Simulation summary

- Sn3S4Se2 (space group C2/m), 2D sheet, layer count 2: LDA electron affinity χ 5.38 eV
- Nb5S4 (space group I4/m): PBEsol N(E) within ~0.4 eV of EF 0.492 states/eV per atom
- RuIr3Co3 (space group P63/m), Fe_Ru defect, site fraction 1/4: PBEsol N(E) within ~0.4 eV of EF 1.318 states/eV per atom, spin polarization around the Fermi energy 6.39 %, highest spin moment of any atom 2.556 Bohr magnetons
- MgLa2Y (space group C2/m): MACE-MPA-0 (machine-learned potential) mean atomic volume 32.5 A^3/atom
- Cu3AsS4 (space group P-43m), Sb_As defect, site fraction 1/4: HSE06 N(E) within ~0.4 eV of EF 0.119 states/eV per atom
- tin ditelluride(10-11) surface (space group P-3m1), 9.3 Å slab: rev-vdW-DF2 γ_surf 0.49 J/m^2
- CaLaCuGa(110) surface (space group F-43m), 5.1 Å slab: PET-MAD-S 1.6 (machine-learned potential) γ_surf 0.69 J/m^2
- Ba2Ag2Cu2Se3S (space group Cm): BEEF-vdW mean atomic volume 25.0 A^3/atom
- NbSn3S8 (space group P2/m), 2D sheet, number of layers: 1: PBEsol+DMFT largest paramagnetic-state d-shell local moment at long times 0.231 Bohr magnetons, largest unscreened (instantaneous) d-shell local moment 1.656 Bohr magnetons, effective mass enhancement 1.168
- Ti5RuFe4 (space group P4/mmm), Hf_Ti defect (site 1 of 3), site fraction 1/20: PBEsol substitution energy 0.45 eV
- CdCu11As4S12Se4 (space group Cm): N12 N(E) within ~0.4 eV of EF 0.300 states/eV per atom
- Sr2OPo (space group P4/nmm), v_O[0] defect, supercell of 32 atoms: LAK theoretical widest DOS gap near the Fermi level EF 1.653 eV, theoretical HOMO-LUMO energy gap ΔEHL 0.000 eV
- ordered Sn0.125Ge0.125Si0.75 (space group P3m1): HSE06 theoretical widest DOS gap near the Fermi level EF 0.437 eV, theoretical HOMO-LUMO energy gap ΔEHL 0.437 eV
- SrCaMgPAs (space group Cmc21): PBEsol+D3(BJ) theoretical widest DOS gap near the Fermi level EF 1.096 eV, theoretical HOMO-LUMO energy gap ΔEHL 1.096 eV
- Sc5GeS4, (110) film, about 12 Å thick ({210} on the underlying cubic axes): PBEsol electron work function 2.79 eV
- Pb3SSe2(010) surface (space group P21/m), 8.5 Å slab: r2SCAN+rVV10 valence band maximum below the vacuum level 4.83 eV